When the vapor-phase conversion of Ti(CH₃)₃Cl and Al(CH₃)₃ into Ti(CH₃)₄ and Al(CH₃)₂Cl by exchange of ligands is calculated with r²SCAN-D4 on a saddle from the learned potential OrbMol-v2 (remark: not checked against measurements; DFT didn't confirm this saddle), the relative electronic energy ΔE of the singlet TS (separated reactants as zero) is -38.3 kJ mol⁻¹.

We ran PW6B95-D3(BJ) on a saddle from the learned potential OrbMol-v2 on the gas-phase reaction of Ru(C₆H₆) with HF giving the oxidative-addition product RuH(C₆H₆)F (remark: not checked against measurements; DFT didn't confirm this saddle) and found that its relative electronic energy ΔE of the singlet TS (separated reactants as zero) is 42.8 kJ mol⁻¹.